Computed values

| compound | symmetry | case | theory | remark | result |
|---|---|---|---|---|---|
| cubic NiAl intermetallic | Pm-3m, No. 221 | randomly distributed substitutional In on Al sites, mean over directions with stationary atoms, defect-to-lattice-site ratio 25.0:100, or 50% of the aluminum positions | r2SCAN + Kubo-Greenwood on PBEsol geometries | over 15% unsure, as the sampled cells differ; the extrapolation to zero broadening is over 20% unsure | residual electrical resistivity 7.2 μΩ·cm; residual resistivity per unit defect concentration 0.29 μΩ cm per % of sites |
| amorphous Mo36Si24O40 | - | melt-quenched, atoms at rest | PBEsol + Kubo-Greenwood | the same calculation in r2SCAN missed its lab check on glasses; the true value may be far higher, owing to localization; glasses richer in Si come out far too low; its elements have begun to separate, so it may depend on the cell's size; a learned potential made the glass | ρ0 541 μΩ·cm |
| amorphous Ti54N36O10 | - | melt-quenched, atoms at rest | PBEsol + Kubo-Greenwood | the same calculation in r2SCAN missed its lab check on glasses; one sample is partly crystalline; a learned potential made the glass | ρ0 241 μΩ·cm |
| Al3Sc | Pm-3m | randomly placed P atoms on Al sites, 12.0 per 100 lattice sites, or 16% of the Al sites, atoms at rest, averaged over directions | r2SCAN + Kubo-Greenwood on PBEsol geometries | - | residual electrical resistivity 86.3 μΩ·cm; residual resistivity per unit defect concentration 7.2 μΩ cm per % of sites |